Computed values

MACE-MPA-0 (machine-learned potential) run on WTaTe3S, two-dimensional crystal finished: alloy formation energy referenced to the corresponding TaWS4 and TaWTe4 sheets = 39.40 meV/atom